GGA-PBEsol run on Mg₂HfGeSe₆ [R3] finished: lowest optical phonon at the zone centre (negative if imaginary) = 49.90 cm⁻¹
r²SCAN run on RbMgAuSe₂ [P2/c], keeping the KMgAuSe₂ lattice finished: lowest optical phonon at the zone centre (negative if imaginary) = 24.06 cm⁻¹, mean electronic relative permittivity = 4.679, long-wavelength refractive index (mean over directions) = 2.163
GGA-PBEsol run on NiAs-type PtSn [P63/mmc] finished: lowest optical phonon at the zone centre (negative if imaginary) = 76.62 cm⁻¹
GGA-PBEsol run on KLi₂P [Fm3̄m] finished: lowest optical phonon at the zone centre (negative if imaginary) = 165.0 cm⁻¹, mean electronic relative permittivity = 6.714, long-wavelength refractive index (mean over directions) = 2.591, birefringence (extraordinary less ordinary index) = 0.000
GGA-PBEsol run on Sn₂SeTe [R3̄m] finished: lowest optical phonon at the zone centre (negative if imaginary) = 26.74 cm⁻¹
GGA-PBEsol run on Ga3PAsSb [P3m1], on the lattice of In3PAsSb finished: lowest optical phonon at the zone centre (negative if imaginary) = 34.16 cm⁻¹
r²SCAN run on GaAs [P42/mnm], +3.6% biaxial strain in the (001) plane, other dimensions held finished: lowest optical phonon at the zone centre (negative if imaginary) = 39.55 cm⁻¹
HSE run on Ta₂HfC₂Si [I4mm] finished: lowest optical phonon at the zone centre (negative if imaginary) = 83.91 cm⁻¹